We ran ωB97X-D3(BJ) on the gas-phase protolysis Ir(acac)3 + HCl → Ir(acac)2Cl + Hacac (Hacac: acetylacetone (enol), acac: acetylacetonate) and found that its new Ir–Cl bond length in the first product is 2.24 Å, its Mayer bond order between the newly bonded Ir and Cl atoms in the first product is 1.01, its Hirshfeld atomic charge of iridium in product 1 is 0.38 e, its length of the new hydrogen–oxygen bond in the second reaction product is 1.01 Å and its Mayer bond order of the second product's new hydrogen–oxygen bond is 0.86.